Calculated properties

## Co (cobalt metal) [P63/mmc, no. 194], cleavage fracture along a (0001) sheet of He_i defects, He coverage 4.78 atoms nm⁻² or 1 per 4 primitive 1×1 cells, no net cell charge, cleavage through a 1.98 Å interlayer gap, He on the relaxed free surface after separation
DFT (PBEsol) results
remark: the height means little; the guest has left the surface
vertical position of He with respect to the outermost host atom (positive outward): 4.77 Å